DFT results

At the LAK on r²SCAN geometries level, a Zn atom (bonded to 5 O; to 4 O without the defect; 2.34 Å from the defect) at interstitial H (charge -1; as a hydroxyl; nearest metals Zn at 2.3 Å, Ga at 2.5 Å, In at 2.7 Å, In at 2.7 Å and In at 2.7 Å) in amorphous In-Ga-Zn oxide (In:Ga:Zn = 3:2:1) (remark: such values missed their lab check; a learned potential made the glass; it may ionize in a larger cell; metals trap two of the electrons, and in HSE06 such forms are almost never as stable as charge +1; includes a lasting rearrangement of the glass) shows a ⁶⁷Zn quadrupole coupling constant (C_Q) of 15.1 MHz.
According to detailed balance with unit sticking on r²SCAN+rVV10//rev-vdW-DF2, SiH4* on Si-terminated C54-TiSi2(111) (remark: the same calculation in rev-vdW-DF2 missed its lab check on binding energies; a pose with a barely broken bond is lower; some starts fell apart, so it may be short-lived) has a log10 of the thermal desorption rate constant k_des in s⁻¹ at 200 °C of 11.8, a log10 of the thermal desorption rate constant k_des in s⁻¹ at 300 °C of 11.9 and a log10 of the thermal desorption rate constant k_des in s⁻¹ at 400 °C of 12.0.
According to r²SCAN+rVV10 with PBEsol's Born charges and ε∞, Sr-site-substituted SrTiO3 in the perovskite structure (3 Ba per 4 f.u.) (lowest arrangement found, (110) film at +2% biaxial strain, space group Pm, pseudocubic axes a ≤ b, single domain at 0 K and fixed strain) (remark: this method missed its lab check; for one orientation of the dopants; the cell is polar, so this may be a frozen ferroelectric's response; omits the quantum motion that keeps real SrTiO3 non-polar) has a directionally averaged static relative permittivity εr of 44.3, an out-of-plane static κ of 53.3, an a-axis static dielectric constant of 48.8, a static relative permittivity along the b axis of 48.8 and a static dielectric tensor component εcc of 35.3.
At the transition-state theory on rev-vdW-DF2//r²SCAN+rVV10 level, the reaction Si-H* + SiH3(NSi2H6) → Si-SiH3* + disilazane (ligand exchange on a hydrogen-ended surface) on H-terminated Si(100)-(2×1) with one H per dimer atom (A_cell = 1.18 nm²) (remark: not checked against measurements) shows a log10 of the first-order rate constant in s⁻¹ for barrier crossing from the adsorbed state at 300 °C of -1.7 and a log10 of the first-order rate constant in s⁻¹ for barrier crossing from the adsorbed state at 400 °C of 0.3.
At the rev-vdW-DF2 level, AlClI3/Al3Ti(110) (Al-terminated) (remark: a bond is so stretched that an adsorbate may be little more than its pieces) shows a q_ads (Bader) of -1.78 e, an adsorbate-induced work function change, one adsorbate per 1.4 nm² of 0.76 eV and a harmonic ν_max of the adsorbate of 428 cm-1.
According to PBEsol on HSE06 geometries, a vacancy of N in beta-Si3N4 (P63/m) (charge 0, spin 1/2, on the N site with 3 Si at a mean 1.73 Å, about Cs symmetry, nucleus: Si with 3 N at 1.73 to 1.74 Å, with the most spin) (remark: the isotropic part lacks core polarization) has a ²⁹Si a_iso of -740 MHz and an axial component b of the ²⁹Si hyperfine tensor (A∥ = a + 2b) of -43.8 MHz.
According to rev-vdW-DF2, the band of the symmetric N-H stretch of NH2 bonded to Si (4 modes per cell) at the reacting site after the step N-H* + HfCl4 → N-HfCl3* + HCl on α-cristobalite SiO2(101) with 4.9 NH2 per nm² (1.6 nm² cell) (remark: not checked against measurements; one of several forms of this termination; the product may have lower forms) has a per-cell infrared absorption intensity for light polarized normal to the surface of 17 km/mol.
At the LAK on r²SCAN geometries level, an O atom (bonded to 1 Ga and 2 Zn; 3.61 Å from the defect) at an O vacancy holding one H (charge +1; as H on metal; the missing O was bonded to 1 In and 2 Ga; nearest metals In at 2.0 Å, Ga at 2.7 Å, Ga at 2.9 Å, Zn at 3.2 Å and Zn at 3.3 Å) in low-density non-crystalline InGaZnO4 (mass density 4.75 g/cm³) (remark: such values missed their lab check; a learned potential made the glass; includes a lasting rearrangement of the glass) shows a nuclear quadrupole coupling constant C_Q of ¹⁷O of 5.06 MHz.